First-principles data

Formula & Symmetry & Theory & Optical reflectivity R at 450 nm [%] & Optical reflectivity R at 550 nm [%] & Optical reflectivity R at 633 nm [%] & Optical reflectivity R at 650 nm [%] \\
\hline
Pd2Pt6Ga & P42/mnm & r2SCAN & 64 & 69 & 72 & 73 \\